Computed values

Calculations on ordered W0.75Mo0.25 in Fm-3m, No. 225 with r2SCAN yield a heat of formation of -0.01 eV atom⁻¹.